DFT (r2SCAN) predicts that the (010) surface of Ti7CuAl4 (Pm, no. 6) has a surface energy γ of 1.77 J m-2. DFT (r2SCAN) predicts that Sr2Ce2O5 (Cmcm, no. 63) has a shear modulus of 34 GPa and a modulus of elasticity in tension of 92 GPa.